Simulation summary

a Sr6YRh(BO3)6(10-11) slab (space group R-3, rhombohedral) (terminated by half a layer of YO2, with B beneath) was studied in r2SCAN meta-GGA, where its energy of occupied surface states above the valence band maximum equals 0.64 eV, its unoccupied surface-state depth (Ec − Ess) equals 0.42 eV and its half the trace of the surface stress tensor (tensile positive) equals -0.7 N/m.
The (100) surface of CaGa2O4 (space group Pna21) (ending in O (out of 3 O) over 2 O (out of 3 O) and CaO) was studied in r2SCAN meta-GGA, where its energy of occupied surface states above the valence band maximum equals 0.64 eV and its half the trace of the surface stress tensor (tensile positive) equals 0.5 N/m.